The (100) surface of TiMo2Al2 (P4/mbm) (13.5 Å film) was studied in DFT-LDA (remark: doubtful: it includes the strain energy of another functional's geometry), where its γ_surf equals 2.89 J m-2. Within HISS, the (100) TlSe-type In0.5Ga0.5Te surface (film thickness 12.4 Å) (remark: doubtful: it includes the strain energy of another functional's geometry) is found to have a γ_surf of 0.15 J m-2. The (010) surface of TiAlNb2C4 (C2/m) (4.6 Å film) was studied in HSE06 hybrid DFT (remark: doubtful: it includes the strain energy of another functional's geometry), where its γ_surf equals 3.61 J m-2. Within EAM (force field), the (110) surface of Ta3W2Mo (P4/mmm) (4.5 Å film) is found to have a γ_surf of 2.16 J m-2. the (101) Ga2InTe4 surface (#121) (film thickness 10.9 Å) was studied in AM05 (remark: doubtful: it includes the strain energy of another functional's geometry), where its γ_surf equals 0.25 J m-2. Within HSE06 hybrid DFT, the (101) ScZn3Zr2 surface (#123) (film thickness 12.4 Å) (remark: doubtful: it includes the strain energy of another functional's geometry) is found to have a γ_surf of 1.83 J m-2. Within r2SCAN+rVV10, the (001) surface of Ca3CrN3 (Cmcm) (5.0 Å film) (remark: doubtful: it includes the strain energy of another functional's geometry) is found to have a γ_surf of 0.99 J m-2. Within HSE06 hybrid DFT, the (11-20) AlB3N4 surface (#160) (film thickness 6.7 Å) is found to have a γ_surf of 1.46 J m-2. Within r2SCAN+SOC, the (10-11) Ag3Ga2 surface (#148) (film thickness 12.0 Å) (remark: doubtful: it includes the strain energy of another functional's geometry) is found to have a γ_surf of 0.51 J m-2. the (10-10) RhRu5 surface (#155) (film thickness 5.4 Å) was studied in HISS (remark: doubtful: it includes the strain energy of another functional's geometry), where its γ_surf equals 3.67 J m-2. The (100) surface of La4Pd2Ag5 (P2/m) (14.8 Å film) was studied in HSE06 hybrid DFT (remark: doubtful: it includes the strain energy of another functional's geometry), where its γ_surf equals 0.85 J m-2. Within DFT (PBEsol), the (10-10) AuMg3Pd2Y3 surface (#189) (film thickness 12.9 Å) is found to have a γ_surf of 1.26 J m-2. Within r2SCAN+SOC, the (100) surface of Zn3Se2Te (I-4m2) (4.1 Å film) (remark: doubtful: it includes the strain energy of another functional's geometry) is found to have a γ_surf of 0.30 J m-2. Within r2SCAN meta-GGA, the (001) rubidium perrhenate surface (#88) (film thickness 6.5 Å) is found to have a γ_surf of 0.18 J m-2. the (110) BaO8TiV2 surface (#12) (film thickness 14.1 Å) was studied in MACE-MPA-0 (machine-learned potential), where its γ_surf equals 1.01 J m-2. Within PET-OMAD-S (machine-learned potential), the (010) ordered In0.6Al0.4As0.8Sb0.2 surface (#44) (film thickness 8.5 Å) is found to have a γ_surf of 0.57 J m-2. Within r2SCAN meta-GGA, the (010) La4N2SSe2 surface (#12) (film thickness 4.0 Å) is found to have a γ_surf of 0.70 J m-2. Within r2SCAN meta-GGA, the (11-20) alpha-iron(III) oxide surface (film thickness 9.4 Å) is found to have a γ_surf of 1.77 J m-2. Measurements on Fe2O3 (R-3c) find a mean surface energy of 1.357 J/m². The (010) surface of Tm2Ni2Al (Immm) (5.3 Å film) was studied in PET-OMat-S (machine-learned potential), where its γ_surf equals 1.44 J m-2. The (10-10) surface of TiCu2 (P63/mmc) (4.2 Å film) was studied in r2SCAN meta-GGA, where its γ_surf equals 1.85 J m-2. the (100) orthorhombic perovskite calcium hafnium sulfide surface (film thickness 13.9 Å) was studied in HSE06 hybrid DFT, where its γ_surf equals 0.65 J m-2. Within HSE06 hybrid DFT, the (110) InIrY2 surface (#123) (film thickness 12.1 Å) (remark: doubtful: it includes the strain energy of another functional's geometry) is found to have a γ_surf of 1.03 J m-2. Within DFT-LDA, the (100) Al3Ga2Mg2 surface (#12) (film thickness 9.4 Å) (remark: doubtful: it includes the strain energy of another functional's geometry) is found to have a γ_surf of 0.79 J m-2. The (10-10) surface of GdPdIn (P-62m) (13.1 Å film) was studied in SevenNet-l3i5 (machine-learned potential), where its γ_surf equals 0.88 J m-2.